Relaxed structures from a DFT study of an O vacancy near the interface of amorphous Al2O3 on ZnO(11-20)

They can include metastable forms and reference structures, such as a clean host or a free molecule. Learned potentials proposed many of the starting structures, and made any amorphous part.

A periodic cell (Al100O277Zn128, charge +1, net moment 1 μB), relaxed in HSE06:
505
Lattice="11.2082 10.4233 0 -11.2082 10.4233 0 0 0 24.4161" pbc="T T T"
Zn -3.687 13.137 0.232
Zn 7.517 13.149 0.232
O -7.264 7.177 0.5
O 3.944 7.172 0.498
O -1.531 1.746 0.575
Zn 3.824 5.165 0.588
O 7.553 10.04 0.577
O -3.653 10.057 0.575
Zn -1.658 10.217 0.572
Zn 9.549 10.216 0.571
O -1.53 12.176 0.575
Zn 3.839 15.596 0.596
O -3.658 4.614 0.724
O 1.859 4.637 0.736
Zn 1.985 7.93 0.749
O -3.652 15.03 0.728
O 1.866 15.064 0.738
Zn 1.85 2.63 0.77
O -1.736 7.298 0.817
Zn -3.579 7.933 0.791
Zn 7.631 7.92 0.768
O -9.213 9.821 0.822
O 2.005 9.823 0.825
O -7.435 12.518 0.824
O 3.782 12.519 0.829
Zn 1.86 13.059 0.773
O -1.739 17.712 0.824
Zn 1.994 18.348 0.757
Zn -1.9 5.262 0.903
Zn -7.468 10.505 0.903
Zn 3.747 10.512 0.903
Zn -1.89 15.67 0.899
Zn -0.87 2.545 2.246
Zn -6.379 7.83 2.246
Zn 4.817 7.831 2.226
O -4.498 12.523 2.204
O 6.715 12.518 2.206
Zn -0.855 12.958 2.248
Zn -4.586 15.63 2.249
O 4.719 4.663 2.275
Zn -4.572 5.227 2.264
O -4.522 7.23 2.347
O 6.677 7.216 2.35
O -6.343 9.822 2.326
O -0.825 9.794 2.335
O 4.871 9.813 2.328
O 10.37 9.782 2.339
Zn -4.485 10.563 2.283
Zn 6.72 10.574 2.273
O 4.725 15.093 2.281
O 1.032 1.988 2.38
O -0.811 4.544 2.359
Zn 1.026 5.242 2.449
O 1.125 7.197 2.421
Zn -0.734 7.835 2.41
Zn -10.183 10.42 2.352
Zn 1.035 10.421 2.355
O 1.047 12.413 2.384
Zn -6.344 13.111 2.376
Zn 4.874 13.127 2.382
O -0.804 14.965 2.361
O 1.119 17.618 2.429
Zn -0.723 18.252 2.405
Zn 1.042 15.662 2.453
Zn -3.588 13.049 3.845
O -1.735 1.986 3.929
O -3.626 4.62 3.929
Zn 3.857 5.233 3.935
O -7.294 7.234 3.905
O 3.93 7.218 3.904
Zn 7.675 7.864 3.857
O -3.598 9.828 3.898
O 7.608 9.803 3.899
Zn -7.311 10.422 3.95
Zn 3.907 10.431 3.946
O -7.314 12.416 3.944
O -1.728 12.413 3.93
O 3.912 12.409 3.949
Zn 7.611 13.074 3.858
O -3.626 15.059 3.931
Zn 2.009 2.588 3.978
O 2.013 4.575 3.998
Zn -1.751 5.195 3.988
O -1.714 7.18 3.991
Zn -3.584 7.836 3.961
Zn 2.034 7.851 4.01
O -9.189 9.827 3.988
O 2.038 9.82 3.99
Zn -1.725 10.426 3.958
Zn 9.49 10.44 3.958
Zn 2.031 13.015 3.982
O 2.023 14.998 4
Zn -1.731 15.597 3.989
Zn 3.875 15.678 3.951
O -1.737 17.591 4.004
Zn 2.047 18.278 4.019
Zn 4.761 7.828 5.547
Zn -4.496 10.432 5.545
Zn 6.715 10.428 5.543
O -4.495 12.435 5.522
O 6.717 12.395 5.52
O 1.089 1.972 5.607
Zn -0.784 2.589 5.552
O -0.783 4.568 5.588
O 4.812 4.599 5.556
Zn -4.517 5.224 5.558
Zn 1.08 5.193 5.625
O -4.5 7.204 5.592
O 1.116 7.177 5.621
Zn -6.366 7.824 5.553
Zn -0.767 7.8 5.598
O -6.367 9.806 5.559
O -0.776 9.785 5.577
O 4.856 9.764 5.558
O 10.419 9.781 5.577
Zn -10.122 10.416 5.606
Zn 1.093 10.412 5.606
O 1.105 12.391 5.606
Zn -6.385 13.003 5.566
Zn -0.768 12.997 5.552
Zn 4.85 13.04 5.565
O -0.775 14.984 5.589
O 4.819 15.017 5.556
Zn -4.525 15.475 5.562
Zn 1.097 15.615 5.625
O 1.1 17.599 5.621
Zn -0.761 18.229 5.599
O 7.642 9.736 7.146
Zn 7.657 13.004 7.147
O -1.686 1.936 7.191
Zn 2.034 2.572 7.23
O -3.568 4.555 7.151
O 2.031 4.556 7.229
Zn -1.696 5.17 7.233
Zn 3.889 5.171 7.213
O -7.29 7.174 7.179
O -1.688 7.154 7.216
O 3.942 7.159 7.171
Zn -3.556 7.797 7.215
Zn 2.039 7.783 7.249
O -9.178 9.768 7.207
O -3.558 9.779 7.154
O 2.049 9.76 7.205
Zn -7.307 10.395 7.183
Zn -1.684 10.377 7.234
Zn 3.91 10.405 7.184
Zn 9.524 10.389 7.231
O -7.296 12.384 7.184
O -1.673 12.366 7.194
O 3.929 12.378 7.176
Zn -3.54 12.969 7.164
Zn 2.054 12.999 7.227
O -3.567 14.987 7.156
O 2.04 14.978 7.229
Zn -1.675 15.568 7.235
Zn 3.904 15.616 7.197
O -1.702 17.56 7.207
Zn 2.047 18.211 7.243
Zn 7.705 7.814 7.326
Zn -0.74 2.527 8.821
O -0.758 4.507 8.838
O 4.839 4.541 8.814
Zn -4.492 5.17 8.771
Zn -6.346 7.779 8.805
Zn -0.735 7.754 8.828
Zn 4.855 7.781 8.817
O 4.862 9.749 8.771
O 10.445 9.723 8.845
O -6.351 9.756 8.774
Zn -10.107 10.379 8.839
Zn -4.473 10.356 8.806
Zn 1.113 10.377 8.837
Zn 6.73 10.369 8.811
O -4.455 12.348 8.79
O 6.756 12.341 8.78
Zn -0.724 12.942 8.826
Zn -6.325 12.976 8.795
Zn 4.891 12.993 8.787
O -0.751 14.927 8.841
O 4.844 14.972 8.809
Zn -4.503 15.568 8.79
Zn -0.725 18.171 8.834
O 1.143 1.938 8.871
Zn 1.107 5.133 8.881
O -4.474 7.149 8.854
O 1.141 7.122 8.874
O 6.728 7.131 8.852
O -0.747 9.733 8.851
O 1.159 12.36 8.867
Zn 1.121 15.555 8.878
O 1.134 17.544 8.871
O -3.545 4.491 10.332
O -3.542 14.911 10.338
O -1.623 1.827 10.445
O -7.25 7.12 10.427
O -1.647 7.072 10.426
O 3.961 7.115 10.428
O -9.166 9.711 10.408
O -3.512 9.687 10.372
O 2.052 9.71 10.408
O 7.691 9.672 10.363
Zn -7.31 10.371 10.383
Zn 3.902 10.376 10.382
O -1.616 12.255 10.448
O -7.223 12.359 10.41
O 3.994 12.359 10.403
Zn -3.477 12.925 10.394
Zn 7.727 12.935 10.386
Zn 3.918 15.562 10.445
O -1.655 17.49 10.42
Zn 2.112 2.535 10.501
O 2.041 4.53 10.497
Zn -1.67 5.077 10.504
Zn 3.91 5.132 10.455
Zn -3.513 7.719 10.477
Zn 2.088 7.746 10.481
Zn 7.691 7.71 10.506
Zn 2.121 12.96 10.5
O 2.047 14.954 10.497
Zn -1.665 15.493 10.508
Zn 2.09 18.17 10.475
Zn -1.634 10.256 10.561
Zn 9.568 10.255 10.56
O -6.283 9.727 11.93
O 4.927 9.724 11.928
Zn -0.578 2.362 12.027
Zn -4.404 5.08 12.017
O 6.798 12.252 12.047
Zn -0.572 12.785 12.033
Zn -4.406 15.494 12.026
O -0.684 4.34 12.082
Zn -0.746 7.607 12.094
Zn -6.334 7.734 12.074
Zn 4.871 7.735 12.079
Zn -4.396 10.22 12.082
Zn 6.813 10.223 12.08
O -4.411 12.254 12.052
Zn -6.32 12.91 12.089
Zn 4.89 12.915 12.085
O -0.68 14.763 12.083
O -6.311 14.935 12.097
O 4.898 14.937 12.094
Zn -0.746 18.027 12.091
O 1.305 1.781 12.154
Zn 1.154 5.082 12.237
O -4.475 7.064 12.24
O 1.221 7.149 12.241
O 6.732 7.06 12.241
O -0.683 9.59 12.212
Zn -10.01 10.233 12.16
Zn 1.202 10.233 12.16
O 1.312 12.205 12.152
Zn 1.16 15.506 12.233
O 1.219 17.572 12.238
O -0.688 20.01 12.208
O -3.193 4.118 13.13
O -3.189 14.54 13.133
O -1.987 6.495 13.202
O -3.131 9.247 13.185
O 8.076 9.243 13.178
O -8.541 9.397 13.214
O 2.671 9.396 13.215
O -1.989 16.916 13.195
O 2.467 4.161 13.395
O 3.75 6.772 13.408
O -1.902 11.949 13.424
O 9.303 11.948 13.421
O -7.479 12.017 13.384
O 3.732 12.019 13.381
Al -3.444 12.863 13.442
Al 7.762 12.864 13.438
O 2.468 14.586 13.396
O 3.749 17.196 13.406
Al -7.056 10.312 13.514
Al 4.154 10.314 13.512
Al -1.548 4.812 13.65
Al 3.998 5.017 13.608
Al 7.862 7.549 13.59
Al -3.349 7.551 13.586
Al 2.288 7.748 13.59
Al 4.001 15.442 13.604
Al 2.286 18.171 13.587
Al -1.543 15.235 13.651
Al 2.181 2.387 13.773
Al 2.184 12.812 13.773
Al -1.62 9.933 13.912
Al 9.585 9.931 13.909
O 0.567 2.866 14.365
O 0.209 5.54 14.351
O 0.568 13.291 14.362
O 0.208 15.965 14.351
O -5.672 9.979 14.463
O 5.539 9.978 14.459
O -0.119 0.254 14.611
O -0.116 10.679 14.614
Al -0.819 1.941 14.849
O -1.275 8.327 14.836
O -4.421 12.42 14.827
O 6.786 12.421 14.824
O -1.281 18.746 14.833
Al -0.816 12.365 14.852
O -6.292 14.632 14.859
O 4.916 14.633 14.857
O -1.692 3.699 15.08
O 1.356 8.115 15.092
O -1.69 14.122 15.082
O 1.353 18.54 15.089
Al -0.066 7.063 15.158
Al -0.067 17.487 15.158
Al 1.277 4.339 15.299
O -3.691 7.316 15.332
O 7.515 7.312 15.333
Al 1.278 14.764 15.297
Al -4.421 10.689 15.388
Al 6.786 10.691 15.388
O -2.659 10.382 15.517
O 8.547 10.38 15.514
O 2.741 5.544 15.698
Al -10.226 9.854 15.711
Al 0.983 9.853 15.713
O -8.795 10.796 15.718
O 2.416 10.793 15.721
O 2.741 15.968 15.699
O 2.513 2.983 15.773
O 2.514 13.405 15.77
Al -5.059 13.638 15.957
Al 6.149 13.64 15.954
Al 3.776 4.148 16.259
O -4.35 4.852 16.257
O -6.234 7.701 16.331
O 4.974 7.702 16.332
Al -2.24 7.797 16.276
Al 3.777 14.571 16.256
O -4.35 15.274 16.258
Al -2.242 18.218 16.277
Al -4.903 6.523 16.43
Al 6.302 6.52 16.433
O -1.08 1.818 16.608
O -0.914 6.65 16.642
O -1.076 12.243 16.611
O -0.914 17.074 16.642
Al -1.239 3.575 16.782
Al -1.237 13.999 16.783
O 0.358 4.367 16.873
Al -8.052 11.93 16.856
Al 3.157 11.929 16.858
O -6.565 13.109 16.939
O 4.644 13.108 16.936
O 0.359 14.792 16.872
Al 3.438 6.739 16.977
Al 3.439 17.161 16.977
O -4.875 10.494 17.07
O 6.332 10.495 17.07
Al -1.76 10.609 17.084
Al 9.445 10.608 17.082
O -0.123 9.734 17.208
O -0.125 20.157 17.205
O -3.942 13.167 17.357
O 7.266 13.168 17.355
O 4.537 5.368 17.47
O 4.536 15.79 17.47
Al -6.189 9.123 17.615
Al 5.019 9.123 17.616
O 1.723 6.813 17.72
O -2.506 8.79 17.682
O 8.701 8.79 17.681
O 1.724 17.238 17.719
O -7.277 10.49 17.839
O 3.932 10.491 17.843
Al -3.791 4.569 17.914
Al -3.79 14.99 17.914
Al 0.179 5.908 17.979
O -4.009 6.577 18.001
Al 0.181 16.331 17.978
O -4.009 17 18.001
O -2.023 4.428 18.143
O -2.023 14.852 18.143
Al -4.185 11.679 18.226
Al 7.022 11.681 18.226
O -7.348 7.901 18.396
O 3.859 7.902 18.396
O -9.059 12.032 18.436
O 2.15 12.033 18.437
O -2.534 11.159 18.619
O 8.673 11.158 18.617
O 2.768 4.16 18.877
Al -3.629 8.084 18.866
Al 7.579 8.083 18.866
Al -0.114 9.04 18.859
O 2.769 14.585 18.881
Al -0.113 19.464 18.857
Al 4.495 4.484 19.028
Al 4.496 14.91 19.03
Al 1.319 3.055 19.109
O -0.521 7.316 19.122
Al 2.344 7.661 19.135
O -5.076 9.095 19.134
O 6.133 9.094 19.135
Al 1.32 13.48 19.112
O -0.519 17.741 19.12
Al 2.345 18.084 19.135
Al -8.38 10.566 19.18
Al 2.828 10.566 19.182
O -4.956 14.593 19.229
O 6.253 14.593 19.229
O -9.584 9.255 19.297
O 1.624 9.254 19.299
O -0.346 2.393 19.365
O 0.379 4.755 19.401
O -0.345 12.818 19.367
O 0.378 15.18 19.401
Al -1.245 3.952 19.733
Al -1.245 14.377 19.733
O -4.921 11.895 19.912
O 6.287 11.895 19.913
Al -1.527 11.694 20.078
Al 9.68 11.691 20.077
O -0.824 9.959 20.197
O 10.383 9.956 20.195
O -2.567 2.78 20.306
O -2.567 13.206 20.306
Al -5.489 10.254 20.429
Al 5.719 10.254 20.429
O 2.177 6.651 20.48
O -3.061 7.729 20.49
O 8.148 7.727 20.491
Al -4.242 13.554 20.502
Al 6.967 13.555 20.503
O 2.176 17.076 20.48
Al -1.414 6.961 20.631
O -7.293 10.31 20.64
O 3.915 10.31 20.642
Al -1.41 17.386 20.628
Al 2.322 4.815 20.663
Al 2.326 15.24 20.665
O 4.186 4.733 20.773
O 4.189 15.16 20.775
O 1.76 3.052 20.878
O -1.744 5.235 20.89
O 1.761 13.478 20.881
O -1.744 15.662 20.89
O -4.336 4.371 21.797
O -0.184 7.619 21.762
O 6.632 9.647 21.82
O -4.575 9.651 21.819
O -4.336 14.795 21.795
O -0.184 18.043 21.763
O -1.072 1.186 21.968
Al -0.332 9.953 21.953
O -9.828 10.59 22.025
O 1.382 10.594 22.025
O -1.068 11.616 21.968
Al -0.334 20.37 21.953
Al 5.282 5.077 22.087
O -5.752 6.838 22.137
O 5.452 6.836 22.132
Al 1.598 7.102 22.128
Al -4.113 7.783 22.097
Al 7.093 7.779 22.093
Al 5.285 15.502 22.09
Al 1.602 17.528 22.13
Al 1.644 1.969 22.198
Al 1.647 12.396 22.201
Al -8.07 10.116 22.315
Al 3.138 10.117 22.316
O 1.835 5.286 22.359
O 1.839 15.713 22.36
Al -2.566 4.945 22.479
O -8.275 8.28 22.52
O 2.93 8.28 22.521
Al -2.57 15.369 22.474
O -7.909 11.999 22.706
O 3.301 12 22.712
O -2.742 6.786 22.774
O -2.749 17.206 22.782
O -2.421 3.317 23.111
O -2.418 13.745 23.113
Al -1.089 2.279 23.363
Al -6.632 7.927 23.387
Al 4.571 7.924 23.382
O -1.039 9.23 23.425
Al -1.085 12.708 23.363
O -1.044 19.647 23.427
O 0.675 2.757 23.494
Al -0.985 7.367 23.529
O 0.679 13.185 23.498
O -6.578 14.591 23.487
O 4.632 14.591 23.49
Al -0.982 17.786 23.531
O -0.902 5.331 23.578
O -6.695 9.814 23.556
O 4.513 9.811 23.556
Al -4.85 10.162 23.585
Al 6.356 10.159 23.584
O -5.088 11.997 23.626
O 6.122 11.992 23.63
O -0.897 15.757 23.578
Al -6.657 12.816 23.652
Al 4.555 12.818 23.656
Al 0.845 5.11 23.759
O 6.378 8.247 23.784
O -4.823 8.254 23.786
Al 0.852 15.536 23.762
O 0.875 7.002 23.9
O 0.877 17.428 23.904
